DFT results

Formula, Space group, Case, Method, Remark, EA [eV]
In₂Al₃P₅ (100) surface, C2, 8.9-Å-thick slab, PBEsol, -, 3.70
MgCdS₂ (100) surface, Pna2₁, 10.6-Å-thick slab, SCAN, -, 3.75
MgLa₂HfO₆ (11-20) surface, R-3, 5.7-Å-thick slab, r2SCAN, -, 1.65
Ca₂MgSe₃ (100) surface, Immm, 6.1-Å-thick slab, r2SCAN+D3(BJ)-ATM, -, 3.34
TiSnS₃Se, -, freestanding sheet, HISS, doubtful, 6.29
PbO, Pnma, "freestanding sheet, 2 monolayers", rev-vdW-DF2, -, 2.79
Cs₂RuO₂Cl₄ (100) surface, I4/mmm, 14.5-Å-thick slab, HSE06, -, 4.55
SnSi₃ (010) surface, Imm2, 6.6 Å film with H-terminated surfaces, HSE06, -, 3.50
ScAg₂InO₄ (10-10) surface, P-3m1, 5.6-Å-thick slab, HSE06, -, 3.91
NaNiO2, Pmmn, "(100) surface, 4.2 Å film", HSE06, -, 3.47
Na₂ZrSe₃ (010) surface, C2/m, 6.0-Å-thick slab, vdW-DF-cx, -, 4.56
ThS₂ (111) surface, Fm-3m, 11.4-Å-thick slab, EV93, -, 3.08
K₂Pb₂Ge₂O₇ (10-10) surface, P-3, 10.0-Å-thick slab, PBEsol, -, 2.23
ZnSb₂ (001) surface, P2₁/c, 4.3-Å-thick slab, r2SCAN, -, 4.56
Mg₂Cd₃S₄Se (11-20) surface, R3m, 8.2-Å-thick slab, TPSS, -, 3.77
In₃Ga₃SeTe₅, Cm, "freestanding sheet, 1-layer", HISS, doubtful, 3.44
Na₅GaGe₂ (100) surface, P2₁/m, 11.1-Å-thick slab, r2SCAN+SOC, -, 2.39
BeP₂ (001) surface, P2₁/c, 3.4-Å-thick slab, PBEsol+D3(BJ), -, 4.54
LiScI₄, C2/m, "freestanding sheet, 1-layer", LDA, -, 4.85
chalcopyrite AgInSe₂ (110) surface, I-42d, 8.6-Å-thick slab, HSE06, -, 4.27
Ba₂MgF₆, -, "(100) thin film, thickness t ≈ 8 Å (ordered-cell indices)", N12, -, 1.50
RbCrSe2, R3m, "(11-20) surface, 7.6 Å film", HSE06, -, 2.86
ReSTe, P-1, "sheet, 3 layers", HSEsol, -, 3.96
InSiTe3, P-31m, "sheet, 2 layers", LDA, -, 4.78
Bi₂Ti₂O₇ (110) surface, C2/m, 5.6-Å-thick slab, HSE06, -, 3.99
Cd₂SnS₂Se (11-20) surface, P3m1, 9.9-Å-thick slab, WC, -, 4.38
AgBSe₂, -, freestanding sheet, r2SCAN+D3(BJ), -, 3.95
Rh₂MoO₆ (001) surface, P4₂/mnm, 18.0-Å-thick slab, HISS, doubtful, 3.37
Sc₄BBrCl₄ (010) surface, C2/m, 3.6-Å-thick slab, HSEsol, -, 2.46
zircon-type YbVO₄ (110) surface, -, 4.9-Å-thick slab, PBEsol, -, 7.17
NaBC (11-20) surface, P6₃/mmc, 5.6-Å-thick slab, HLE17, -, 2.00
Mg₂Cd₂ZnS₅ (010) surface, Cm, 6.0-Å-thick slab, PBEsol+D3, -, 3.30